Simulation summary

[DD-r2SCAN] hexagonal lanthanum oxide, Ge-for-La substitution, M_tot = 1 μ_B at q = -2, M_tot = 0 μ_B at q = -3 (remark: one charge is never the lowest (negative U); it has rearranged away from the named sites): transition level above valence band (-2/-3) = 4.71 eV, transition level below conduction band (-2/-3) = 1.32 eV
[HSE06 + one-dimensional multiphonon theory] zircon-type ZrSiO₄, Y-for-Zr substitution, M_tot = 1 μ_B at q = 0, M_tot = 0 μ_B at q = -1 (remark: the carrier changes its orbital on the way; depends on the cell's size; from an extrapolated curve; other routes probably dominate; such values missed their lab check badly, and real capture can be far faster): direct multiphonon capture cross-section at 150 K (hole capture at charge -1) = 1.3e-15 cm²
[PBEsol] a-SiO₂ with 4.1 surface OH sites per nm², band of the antisymmetric deformation of CH3 bonded to C (mixed with the scissor of CH2 bonded to C and N; 3 modes per cell) at the reacting site after the step (O)2Hf(NEtMe)2* + H2O → (O)2Hf(NEtMe)(OH)* + HNEtMe (earlier: Hf(NEtMe)4 binds at O-H and loses NEtMe as HNEtMe, then the grafted group loses NEtMe as HNEtMe to another O-H), slab model with a cell area of 1.5 nm² (remark: not checked against measurements; one small patch, and a learned potential made the glass; the product may have lower forms): infrared intensity (per cell, field normal to the surface) = 5.4 km/mol
[HSE06 ΔSCF on r2SCAN+rVV10 geometries] hydroxylated wurtzite ZnO(0001), with 5.6 bridging OH per nm², Al atom (in C2H6Al; bonded to 2 C, and to 2 O of the surface) of reacted AlMe3 (split into C2H6Al (on O) and CH3 (on Zn)), coverage 0.92 per nm² (remark: its lab check passed, but had no case like this; the slab has an unscreened polarization field; the slab's own field lowers the top's lines by roughly 0.2 eV against the substrate's; its calibration, in a metal, may not carry over; other products may be lower): core-level Al 2p3/2 binding energy (from the vacuum level of the adsorbate-free surface, calibrated to one measured line) = 76.00 eV
[RPBE on rescaled rev-vdW-DF2 geometries] H_Al in the outermost atomic layer of Al(111), H off-centre in the vacancy, vacancy formation energy included (remark: the same calculation in rev-vdW-DF2 missed its lab check on pure metals): substitution energy (H taken from gaseous ½ H2, Al returned to solid Al) = 0.58 eV, segregation energy (from the like site 4.7 Å deep, negative if this site is favored) = -0.51 eV
[ωB97M(2) with measured sublimation enthalpies] reaction 1/4 [Al(CH3)2Cl]2(g) + 1/4 [CuCl]4(g) → Cu(s) + 1/2 AlCl3(g) + CH3(g) (remark: the same calculation in ωB97M-V missed its lab check): reaction enthalpy at 298 K = 1.37 eV
[HSE06] interstitial O near the interfaces of the HfO₂/SiO₂/Si(001) structure, 0.9 Å into the amorphous HfO2 from interface 2, the first interface of SiO2 with HfO2, bonded to 1 Hf + 1 O + 1 Si at charge 0, bonded to 1 Hf + 2 Si at charge -2 (remark: one site in one model; the defect moves or rebonds away from this site; its depth differs with its charge): net spin moment (charge state -2) = 0.00 μB, length of the O atom's shortest bond, to Si (charge state -2) = 1.687 Å, intrinsic atomic orbital (IAO) charge of the O atom (charge state -2) = -0.88 e
[DD-PBE0 on HSE06 geometries] ordered Hf₀.₅Zr₀.₅O₂ (space group #7), Ti-for-Hf substitution complexed with a Sc-for-Hf substitution, polar orthorhombic phase, Hf and Zr in alternate (001) planes, charge 0, spin 1/2, about C1 symmetry, nucleus: O with 1 Sc at 2.16 Å, 1 Ti at 2.16 Å, 1 Zr at 2.28 Å and 2 O at 2.40 to 2.48 Å, with the most spin (remark: a lower, rearranged state exists): isotropic ¹⁷O hyperfine coupling a = -45.7 MHz, axial ¹⁷O hyperfine coupling b (A∥ = a + 2b) = -116 MHz, quadrupole coupling eQVzz/h of ¹⁷O = -12.6 MHz, net spin on the atom (in its Voronoi cell) = 0.769 electrons
[LAK + Landauer transport] F at the Σ9 (114)[11̄0] symmetric tilt grain boundary in bcc W, solute in interstitial positions, 1.17 per nm² of boundary area (remark: the same calculation in r2SCAN missed its lab check on pure metals' clean boundaries; may not be converged): specific resistance added to the clean boundary's = 0.12 fΩ m², specific resistance = 1.67 fΩ m², mean electron reflection probability = 56.1 %, Landauer conductance per area = 0.3365 ×10¹⁵ S/m²
[PBE0-D3(BJ)/SMD//B3LYP-D4] cleavage of the Si–Ge bond by aqueous HF₂⁻ in the SiH₂(GeH₃)-GeH₃ cluster model of SiGe, 1 M etchant, no further explicit water, associative path (remark: this method missed its lab check; with so few waters the barrier may be far off; ωB97M-V's barriers for Ge and SiGe are far above those from measured etch rates): Gibbs energy barrier at 25 °C (largest rise from the reactants or any minimum reached first) = 71.3 kJ/mol, log10 of the Eyring rate per bond in s⁻¹ (25 °C, 1 mol/L of etchant) = 0.3
[RPBE//r2SCAN+rVV10] clean bixbyite Y₂O₃(111), reaction Y(acnac)* + Hacnac(g) → Y(acnac)2* + H* (on O) (acnac = 4-iminopent-2-en-2-olate) at a top Y atom (originally bonded to 5 O), in-plane supercell area: 1.94 nm2 (remark: not checked against measurements; a state may be metastable): reaction energy of the ligand's uptake = -0.76 eV
[r²SCAN] TiSi₂ (titanium disilicide) (space group #63), interstitial Pd (Pdᵢ) diffusion, axes a < c < b: magnetic moment of Pd (at the transition state) = 0 μB, relaxation volume (at the transition state) = 26.1 Å³, shortest Pd-Si distance (at the transition state) = 2.29 Å, shortest Pd-Ti distance (at the transition state) = 2.67 Å
[LAK on r2SCAN geometries] non-crystalline In-Ga oxide of metal composition In:Ga = 1:2, In atom (bonded to 6 O; 3.67 Å from the defect) at interstitial H (charge -1; as a hydroxyl; nearest metals Ga at 2.5 Å, Ga at 2.5 Å, Ga at 2.5 Å, Ga at 2.6 Å and In at 2.8 Å) (remark: such values missed their lab check, which had only other elements; a learned potential made the glass; metals trap two of the electrons, and in HSE06 such forms are almost never as stable as charge +1; includes a lasting rearrangement of the glass): quadrupole coupling C_Q of ¹¹⁵In = -162 MHz
[r2SCAN+rVV10] short-circuited CoAl(110)/wurtzite Ga₀.₆₇Sc₀.₃₃N(0001)/CoAl(110) capacitor, film thickness: 8 cation planes, alloy order: zigzag minority-cation chains, electrodes: CsCl-type CoAl strained to the film, interfaces: abrupt, single domain (remark: the same calculation in HSE06 missed its lab check; the electrode is strained by up to 6.6%): electron barrier (interface that the polarization points away from) = 1.19 eV, electron barrier (interface that the polarization points toward) = 1.99 eV, hole barrier (interface that the polarization points away from) = 2.30 eV, hole barrier (interface that the polarization points toward) = 1.50 eV
[PBEsol] substitutional Mn on the Ni site at the Σ5(210)[001] symmetric tilt grain boundary of CsCl-type NiAl, number of solute atoms per unit GB area = 5.45 nm⁻² (remark: the solute changed the boundary's structure): magnetic moment of the Mn solute = 2.86 μB
[TASK] H-decorated C_O defect in the near-interface region of a-Al₂O₃ on bixbyite In₂O₃(001), 0.4 Å into the a-Al₂O₃ from interface 1 (remark: one site in one model; the passivant doesn't stay bonded at the defect; a nearby site is lower; a lower state of another sort isn't counted; includes a wider rearrangement of the stack; an unsure charge correction; its depth differs with its charge; the same calculation in HSE06 missed its lab check): transition level above valence band of bixbyite In2O3 (+7/+5) = 0.65 eV
[r2SCAN-D4//ωB97X-D3(BJ)] reactant complex of the gas-phase ligand exchange SiH2I2 + Al(N(CH3)2)3 → SiHI2N(CH3)2 + AlH(N(CH3)2)2, in the singlet electronic state (remark: not checked against measurements): enthalpy at 298 K relative to the separated reactants = -41.1 kJ/mol
[HSE06] Si₂CN₄ (silicon carbodiimide nitride) (space group #41), K-for-Si substitution: distance from the K atom to its nearest neighbour, N (charge +3) = 2.68 Å, displacement of the K atom from the lattice site (charge +3) = 3.89 Å, distance from the K atom to its nearest neighbour, N (charge +1) = 2.71 Å, displacement of the K atom from the lattice site (charge +1) = 2.99 Å, distance from the K atom to its nearest neighbour, N (charge -1) = 2.62 Å, displacement of the K atom from the lattice site (charge -1) = 1.72 Å
[r2SCAN+rVV10//rev-vdW-DF2] the reaction NH3* → NH2* + H* on Ru(0001) precovered with 1.9 (MeCp) per nm², 1.59 nm² cell (remark: the same calculation in rev-vdW-DF2 missed its lab check on clean surfaces' barriers; the clean surface's cell may differ in width): energy of the transition state less that on the clean surface, both relative to the gas = 0.22 eV
[r²SCAN] non-crystalline In-Ga oxide of metal composition In:Ga = 1:5, 12 In atoms, melt-quench model no. 4, without defects (remark: not checked against measurements; a learned potential made the glass): mean initial-state In 1s binding-energy shift (of the 4 bonded to 5 O, relative to the mean of all) = 0.36 eV, mean initial-state In 1s binding-energy shift (of the 8 bonded to 6 O, relative to the mean of all) = -0.18 eV
[rev-vdW-DF2] Rh(111) (clean surface), ordered monolayer of the carboxylic acid C12H22O2 (R-COOH → RCOO* + ½ H2, R = undec-10-enyl), areal density 4.02 nm⁻², 1-molecule supercell (remark: this kind of calculation missed its lab check): monolayer thickness (from the uncoated surface's top atom to the molecules', not counting H) = 12.7 Å
[HSE06] ordered Ga₀.₂₅Al₀.₇₅P (space group #215), Au interstitial, alloy with an ordered atomic arrangement (remark: a lower state may be missing; spin-orbit coupling matters here, and is left out; less sure for a partly filled d or f shell; this method missed its lab check): transition level above valence band (+1/-1) = 1.71 eV, transition level below conduction band (+1/-1) = 0.59 eV
[rev-vdW-DF2] adsorbed N(CH₃)₂ on the mixed Ru/Si-terminated (110) surface of CsCl-type RuSi with a precoverage of 6.2 C atoms per nm², periodic surface cell of 0.97 square nanometres (remark: this method missed its lab check on clean surfaces; the surface itself rearranges; may include a further rebuilding of the surface): formation energy (against CH4(g), NH3(g) and H2(g)) = 0.38 eV, change in adsorption energy from the clean surface (positive if weaker) = -1.11 eV
[HSE06 + transition-state theory with a kT/h prefactor] regular Ga-O bond near the interface of Al₂SiO₅-covered GaN(0001), 0.1 Å into the amorphous Al2SiO5 from interface 1, the Ga face, (0001), of GaN against Al2SiO5, total charge 0, reaction: Ga-O + H2 → Ga-H + H-O (remark: one path at one site in one model; not checked against measurements): log10 of the zero-point-corrected forward rate per second (at 125 °C) = -2.3, log10 of the zero-point-corrected forward rate per second (at 400 °C) = 4.2